DFT results

According to HSE06+D3(BJ), neutral P on the Sb site (PSb) in SbP (antimony phosphide) (P-1) (36-atom cell, P-rich) (remark: doubtful: it includes the strain energy of another functional's geometry) has a defect formation energy of 0.4 eV. According to PBEsol, the (100) surface of Cu2SnS3 (Cmc21) (5.7 Å film) has a calculated Eg of 0.8 eV. At the PET-OMat-S (machine-learned potential) level, ScTaGa (P4/nmm) shows a volume of 20 Å3/atom. At the PBEsol level, Ta2WB6 (R-3m) shows a vL (polycrystal) of 6.688 km s⁻¹, a transverse wave speed cT in a polycrystalline solid of 3.825 km s⁻¹ and a Debye temperature from elastic constants of 609.5 K. According to LDA, the (100) surface of CaCu2GeSe4 (I-42m) (6.1 Å film) has an E_vac − E_CBM of 3.8 eV. At the r²SCAN level, InGaSb2 (P4/mmm) shows a volume of 26 Å3/atom. At the OFR2 level, a neutral Pt-on-Ir antisite (next to 10 Ir and 2 Pt) in Ir7Pt (Fm-3m) (32-atom cell) shows a D(E) averaged from about 0.4 eV below to about 0.4 eV above EF of 1.103 states/eV per atom. At the HSE06 level, Y6Au4AlGa (I4/mmm) shows a bulk modulus B0 of 79 GPa.